Q: What does r2SCAN+rVV10//rev-vdW-DF2 give for the reaction of gaseous Mo(PF3)6 with 2 SiH2I2(g) to give solid MoSi2, 6 PF3(g) and 4 HI(g) (remark: this method missed its lab check, putting depositions too far uphill)?
A: The free energy change of the reaction at 200 °C, 1 bar of each gas is -0.30 eV, the free energy change of the reaction at 300 °C, 1 bar of each gas is -1.35 eV and the free energy change of the reaction at 400 °C, 1 bar of each gas is -2.39 eV.